r2SCAN+U predicts that Ac2MgMoO6 (space group P-1) has a volume per atom of 13 Å³ per atom.
r2SCAN+U predicts that Ag7FeF12 (space group R-3) has a calculated electronic band gap of 0.0 eV.
r2SCAN shifted to the HSE06 gap + SOC gives Tl4PbU3O12 (space group Im-3m) a n(0) of 2.31, a clamped-ion dielectric permittivity ε(∞) of 5.33, a refractive index at 589 nm of 2.41, an Abbe's number of 18, an E_onset (direct absorption, α = 1/μm) of 3.21 eV and a calculated E_onset − E_g of 0.27 eV.
r2SCAN gives Ni2RhPt (space group I-4m2) a formation energy of -0.1 eV/atom.